Computed values

Within HSE06 ΔSCF on r2SCAN+rVV10 geometries, a surface C atom (bonded to 3 C, and to Si of the adsorbate; 0.2 Å above the adsorbate-free surface's top heavy atom) beside reacted SiCl4 (split into Cl3Si (on C) and Cl (on C)) on bare diamond(100), with symmetric dimers (2×1) (coverage 0.99 per nm²) (remark: its lab check passed, but had no case like this; other products may be lower) is found to have a binding energy E_b of the carbon 1s level with respect to the vacuum level of the surface without adsorbates (calibrated to one measured line) of 290.89 eV and a binding energy offset of the carbon 1s photoemission peak from the substrate's own peak of -0.11 eV.

polar orthorhombic HfO₂ (space group Pca2_1) with 3.12% of the cations replaced by Y and 3.12% by P (stress-free, one quasi-random Hf30YPO64 cell) was studied in DFT (PBEsol), where its orientationally averaged static dielectric constant, clamped cell equals 22.7, its static dielectric tensor component ε_11 at fixed strain, with 1 along the long axis a equals 19.9, its static relative permittivity ε_r along the b axis at constant strain equals 24.4 and its static dielectric constant along the polar c axis at fixed strain equals 23.8.

Within r2SCAN meta-GGA, Fe in solid solution in ScAl intermetallic in No. 221 (rich limits set by the pure elements or spontaneous vacancies, ignoring other compounds) (remark: this method missed its lab check; may not be converged with the cell's size; this route is in doubt) is found to have an equilibrium activation energy for diffusion by the Sc vacancy mechanism, relative to its most stable site (Sc-rich limit) of 4.29 eV and an equilibrium activation energy Q for diffusion via Sc vacancies in the Al-rich limit, measured from its lowest-energy site of 1.51 eV.

Within r2SCAN+rVV10, the etch step SF6(g) → F (on 2 Zr) + SF5 (on 1 O and 1 Zr) (SF6 breaking its S-F bond) on bare monoclinic ZrO2(001) (1.07 nm² cell) (remark: not checked against measurements; the surface is metastable, as it has a lower form) is found to have a pre-reaction adsorption energy, negative for a bound state of -0.44 eV and a ΔE_rxn (separated reactants → product) of -3.29 eV.

Tc on Ti's site in tetragonal SrTiO3 in I4/mcm (charge +1, spin 1, about C1 symmetry, nucleus: Tc with 6 O at 1.89 to 2.01 Å, part of the defect and with the most spin) was studied in r2SCAN on HSE06 geometries (remark: transition-metal guests' couplings missed their lab check; some of the distortion may be the host's own; the orbital term is left out, and may be large), where its isotropic ⁹⁹Tc hyperfine coupling a equals -309 MHz and its ⁹⁹Tc dipolar hyperfine constant b (A∥ = a + 2b) equals 57.8 MHz.

Within r2SCAN+rVV10, a shorted capacitor of wurtzite Zn0.67Mg0.33O (0001) between Ni-ended NiAl(001) electrodes (8 cation planes thick, ordered alloy with zigzag chains of the rarer cation, CsCl-type NiAl strained to fit the film, abrupt single-domain model, planes counted from the interface that the polarization points away from) (remark: not checked against measurements) is found to have a mean cation Bader charge q_Bader in cation plane 7 of 1.40 e and a mean cation Bader charge q_Bader in cation plane 8 of 1.21 e.

Within binary-encounter-Bethe (BEB) theory on G0W0 levels//ωB97X-D3(BJ), gaseous SiHMeCl (name: chlorohydrido(methyl)silicon) (remark: not checked against measurements) is found to have a total electron-impact ionization cross section at 10 eV of 0.194 Å², a total electron-impact ionization cross section at 12 eV of 0.512 Å², a total electron-impact ionization cross section at 15 eV of 1.74 Å², a total electron-impact ionization cross section at 20 eV of 4.38 Å², a total electron-impact ionization cross section at 30 eV of 7.83 Å² and a total electron-impact ionization cross section at 50 eV of 10.3 Å².

In substituting for Si near the a-SiO₂/a-InGaZnO₄ interface (2.1 Å into the amorphous SiO2 from interface 2, at a site bonded to 4 O) was studied in HSE06 hybrid DFT (remark: one site in one model), where its net magnetic moment (spin only) in charge state -1 equals 0.00 μB, its nearest-neighbour distance of the In atom (In–O), q = -1 equals 1.979 angstrom and its IAO charge of the In atom, charge state -1 equals 1.32 e.

The etch step (*N)SiF3 + COF2(g) → *N(COF) + SiF4(g) (COF2 breaking the last Si-N back bond; once the site has reacted with 2 HF) on (0001) surface of β-Si₃N₄ terminated by F (6.0 nm⁻²) and NH (6.0 nm⁻²) (1.50 nm² cell) was studied in rev-vdW-DF2//r2SCAN+rVV10 (remark: not checked against measurements; a better way to the gas may need less), where its desorption energy of the gas-phase product equals 0.27 eV.

C–H bond cleavage in chemisorbed CH, leaving C and H adatoms on Rh(100) was studied in rev-vdW-DF2, where its C-H bond length in the transition state (breaking bond) equals 1.39 angstrom, its TS imaginary mode frequency with a frozen slab (absolute value) equals 575 cm⁻¹, its transition-state net Bader charge of the adsorbate equals -0.50 e and its ΔE_ZPE‡ for the forward reaction equals -0.14 eV.

V_Sc-mediated Y_Sc diffusion in cubic Sc₂O₃ (path: the lowest for long-range travel along one line, charge -3) was studied in r2SCAN meta-GGA (remark: a rival form or path lies close; not checked against measurements), where its pressure derivative of the migration barrier, dE_m/dP equals 0.6 Å³, its rate of change of the diffusion barrier with equibiaxial tensile strain in the (001) plane, lowest value over orientations equals -135 meV/%, its strain derivative of the migration barrier for biaxial strain in the (001) plane (tensile positive), maximum over orientations equals 112 meV/%, its lower limit over orientations of the slope of hopping barrier versus tensile strain, uniaxial loading along [110] equals -132 meV/% and its (∂E_m/∂ε)_max over orientations, uniaxial stress along [110], tension positive equals 77 meV/%.

the Si adatom defect in free-standing monolayer phosphorene was studied in rev-vdW-DF2 (remark: not checked against measurements), where its formation energy when neutral (from diamond-structure Si) equals 1.64 eV.

MoSi₂ deposited by thermal ALD (MoF₅ pulse, then SiH₃CH₃ pulse) on Mo/Si-terminated tetragonal MoSi₂(110) (doses: 10 Pa for 2 s then 100 Pa for 10 s, with 5 s purges) was studied in a mean-field microkinetic model on rev-vdW-DF2 (worse than guessing on published processes) (remark: this model missed its lab check; growth from the precursor alone may be false; saturation is unsure, as dense layers rebuild the surface; by-products leave only because the model's crowding weakens their binding; self-limited growth, off the film's composition, with solid C favoured; not yet steady; the outcome rests on a by-product's vapour pressure, which is very unsure), where its net Mo GPC at 100 °C equals 0.98 atoms/nm² and its net Si GPC at 100 °C equals 0.0071 atoms/nm².

The metal atom (of those within 4 Å) whose 1s level changes most at interstitial H (charge +1) in amorphous In-Ga-O with In:Ga = 1:5 was studied in LAK ΔSCF on r2SCAN geometries (remark: not checked against measurements; a learned potential made the glass; some sites include a lasting rearrangement of the glass), where its 1σ spread of the Ga 2p core-level binding-energy shift over 24 sites where that atom is Ga equals 0.28 eV and its 1σ spread of the In 3d core-level binding-energy shift over 8 sites where that atom is In equals 0.25 eV.

Within r2SCAN+rVV10, the band of the bend of SiH bonded to three Si (the lower in wavenumber of 2 such; 7 modes per cell) at the reacting site after the step Si-H* + Ir(acac)3 → Si-Ir(acac)2* + Hacac on Si(100)-(2×1) with the dangling bond of each dimer atom saturated by H (1.2 nm² cell) (remark: the product may have lower forms) is found to have an intensity-weighted band center in the harmonic approximation of 603 cm⁻¹ and a harmonic wavenumber ν̃ of the deuterated analogue (D instead of H) of 457 cm⁻¹.

Within r2SCAN+rVV10, the etch step (*GeF)(*Si)2SiF + HF(g) → (*Si)2SiF2 + *GeHF (HF breaking the Si-Ge dimer bond) on fluorine-passivated Si₀.₅Ge₀.₅(100)-2×1 surface with a single F bonded to every dimer atom (at the Si that starts bonded to F at 1.60, Si at 2.35, Si at 2.36 and Ge at 2.47 Å, whose 2.47 Å bond breaks, 1.22 nm² cell) (remark: one random arrangement of the alloy) is found to have a zero-point vibrational energy (ZPVE) correction to the barrier height from the adsorbed state of -0.07 eV and a zero-point contribution to the adsorption energy of the reactant of 0.07 eV.

Within r2SCAN on HSE06 geometries, the yttrium-zirconium pair (YLa–ZrLa) in hexagonal La₂O₃ (charge 0, spin 1/2, about Cs symmetry, nucleus: La with 7 O at 2.39 to 2.79 Å, 3.5 Å from the atom with the most spin, mean of 2 alike) (remark: this charge is never the stable one; the isotropic part lacks core polarization) is found to have an isotropic hyperfine constant a_iso of ¹³⁹La of -1.80 MHz and an anisotropic ¹³⁹La hyperfine coupling constant b (A∥ = a + 2b) of 3.83 MHz.

Within HSE06 at r2SCAN's lattice, the phosphorus-phosphorus pair (PTe–PTe) in zincblende CdTe (charge +2, C1 symmetry, local vibrational mode: the highest of 7 found about its light atoms, shared by the defect's P and P) is found to have a harmonic frequency calculated in the 64-atom host supercell with one k-point of 438 cm⁻¹.

An N atom (bonded to 3 Ga at 1.86 to 2.02 Å and 1 Al at 1.91 Å; 3.2 Å from the defect's centre; 6.0 Å into the Al0.25Ga0.75N from the interface at the Ga face (0001) of GaN) at an N vacancy (charge +3; 6.1 Å into the Al0.25Ga0.75N from the interface at the Ga face (0001) of GaN) in a stack of pseudomorphic Al₀.₂₅Ga₀.₇₅N/GaN(0001) was studied in r2SCAN ΔSCF on HSE06 geometries (remark: atoms' shifts narrowly missed their lab check; one small model of the interface; the alloy is an ordered stand-in; includes this model's interface dipole), where its ΔE_B(N 1s) with respect to the mean E_B inside the GaN without the defect equals 1.17 eV.

Within r2SCAN meta-GGA, the silicon-vacancy pair (SiAl–VN) in wurtzite AlN in No. 186 (charge +1, Cs symmetry) is found to have a ⟨d(Si–N)⟩ over 3 N neighbors of the defect Si of 1.798 angstrom and a net integrated spin magnetization of 1 μB.

Ga on As's site next to Zn on Ga's site in zinc-blende GaAs in F-43m (in its lowest form at each charge) was studied in DD-r2SCAN (remark: the spin is unsure), where its (1+/0) CTL above the VBM equals 0.08 eV, its linear pressure coefficient of ε(+1/0) − E_VBM equals -10 meV/GPa and its shift per unit pressure of the (+1/0) trap depth measured from the conduction band edge, E_C − E_T equals 124 meV/GPa.

[Ga(C₉H₆NO)(H₂O)₄]²⁺ in aqueous solution (octahedral, singlet, ligand bound by 1 phenolic O and 1 ring N; ligand, in any protonation state: 8-hydroxyquinolinate) was studied in ωB97M-V/SMD//B3LYP-D4 with 12 explicit outer waters, where its combined IAO charge of all outer-sphere H2O molecules equals 0.62 e.

a single Bi adatom on uncoated TiC(100) was studied in transition-state theory on RPBE with r2SCAN+rVV10's prefactor (remark: the same calculation in r2SCAN+rVV10 missed its lab check on barriers), where its per-path rate constant for hopping in the lowest-barrier direction at 25 °C equals 8.3e+08 s⁻¹, its per-path rate constant for hopping in the lowest-barrier direction at 100 °C equals 4e+09 s⁻¹, its per-path rate constant for hopping in the lowest-barrier direction at 250 °C equals 2.4e+10 s⁻¹ and its per-path rate constant for hopping in the lowest-barrier direction at 400 °C equals 6.6e+10 s⁻¹.

Within RPBE, a single Mn adatom on Pt(111) under 1.5% of biaxial tension (remark: not checked against measurements) is found to have a ΔE_hop, easy direction of 0.137 eV.

Within rev-vdW-DF2, subsurface F interstitial in Si-terminated C49-TiSi₂(021) (axes a < c < b, 1.2 F atoms/nm², most stable site up to 2.37 Å deep) (remark: the real surface would probably be partly covered by its own adatoms; a host atom moved far off its site; metastable, as a structure with a displaced host atom lies lower) is found to have a vertical position of F above the clean surface's outermost atoms of -2.25 angstrom, a F–Si NN distance of 1.84 angstrom, a F–Ti NN distance of 2.21 angstrom and an atoms-in-molecules (AIM) charge of fluorine of -0.94 e.

Within r2SCAN+rVV10, the reaction LaH* + Cl* + H2(g) → LaH2* + HCl(g) at a top La atom (originally bonded to 8 Cl) on LaCl3(10-10) (1.96 nm² cell) (remark: not checked against measurements) is found to have a reaction energy of the ligand's uptake of 2.31 eV.

Within DD-PBE0 on HSE06 geometries, an oxygen–silicon divacancy (VO–VSi) in zircon-type ZrSiO₄ (charge -3, spin 1/2, about Cs symmetry, nucleus: Si with 4 O at 1.63 to 1.64 Å, 2.93 Å from the atom with the most spin) is found to have a N↑ − N↓ in the atom's Voronoi cell of 0.007 electrons.

an excess fluorine atom in a-Al₆₀Ti₄₀ (in one cell, at the highest saddle of the easiest endless path, with nearby atoms Al 1.91, Al 1.99, Ti 2.09 Å away) was studied in r2SCAN meta-GGA (remark: a learned potential made the glass), where its atoms-in-molecules (AIM) net charge on the F atom equals -1.03 e, its F partial volume (approx.) equals 9.7 Å³, its change in total magnetic moment of the supercell when F is added equals 1.01 μB and its largest single-atom displacement in the host matrix (species: Al) equals 0.32 angstrom.

Within r2SCAN meta-GGA, H interstitial in amorphous In-Ga-Zn-O (In:Ga:Zn = 1:3:2) (168-atom sample no. 3) (remark: a learned potential made the glass; the activation energy is too high, to judge by measurements) is found to have a minimax barrier for long-range diffusion starting at the lowest-energy site, charge state +1 of 1.54 eV.

a short-circuited Ru(0001)/HfO₂(111)/Ru(0001) capacitor with a polar Pca2_1 film (6 cation planes thick, hcp Ru strained to fit the film, abrupt single-domain model, polarization counted from cubic fluorite, with 1/2 N added for each outermost cation at its top interface, polarized away from the top interface) was studied in RPBE on r2SCAN+rVV10 geometries (remark: not checked against measurements), where its electric field in the film perpendicular to the interfaces (positive in the polarisation direction) equals -1.1 MV/cm.

the reaction N2H4* → 2 NH2* on Ru(0001) precovered with 1.9 chd per nm² (1.59 nm² cell, chd: 1,3-cyclohexadiene) was studied in rev-vdW-DF2, where its d(N–N) at the saddle point for the bond being cleaved equals 1.82 angstrom, its TS imaginary mode frequency with a frozen slab (absolute value) equals 443 cm⁻¹, its transition-state net Bader charge of the adsorbate equals -0.11 e and its ΔE_ZPE‡ for the forward reaction equals -0.09 eV.

the reactant complex of the gas-phase abstraction Rh(EtCp)(CO)2 + O → Rh(cyclo[C(CH2CH2)CHCHCHCH])(CO)2 + OH (triplet) was studied in ωB97X-D3(BJ), where its C-H internuclear distance for the bond broken in going from reactants to products equals 1.10 angstrom, its Mayer bond order of the reaction's scissile C–H bond equals 0.97, its O–H distance (bond formed in the reaction) equals 2.65 angstrom and its Mayer bond order (MBO) of the O–H bond created during the reaction equals 0.00.